Calculated properties

crystal	space group	theory	computed Eg^dir [eV]
tetragonal Co₃Mn₄S₆Br₂	P4̄m2	r²SCAN+rVV10	1.02
rhombohedral CuAlP₂Se₆	R3	HSE06 hybrid DFT	2.35